crystal & theory & remark & thermochemical threshold energy at 0 K [eV] \\
\hline
the gas-phase dissociative ionization e⁻ + YH(NHMe)2 → YH(NHMe)⁺ + NHMe + 2 e⁻ & B2GP-PLYP-D3(BJ)//ωB97X-D3(BJ) & not checked against measurements & 9.56 \\
gas-phase dissociative electron attachment e⁻ + GaMeF2 → GaF2⁻ + CH3 & B2GP-PLYP-D3(BJ)//ωB97X-D3(BJ) & not checked against measurements & 0.44 \\